Calculated properties

| compound | system | functional | remark | vertical trap level E$_{T}$ − E$_{V}$(a-InGaZnO$_{4}$) for charge +1 → 0 [eV] | reorganization energy in the final charge state, q = +1 → 0 [eV] | ΔQ = (Σ m$_{i}$ ΔR_i²)^½ between charge states +1 and 0 [amu^½ Å] |
|---|---|---|---|---|---|---|
| near-interface Al_Ga in an a-Al$_{2}$O$_{3}$/a-InGaZnO$_{4}$ stack | 0.3 Å into the amorphous InGaZnO4 from interface 2, at a site bonded to 5 O | DFT-HSE06 | one site in one model; a metastable level; this method missed its lab check; includes rebonding | 3.24 | 1.90 | 14.4 |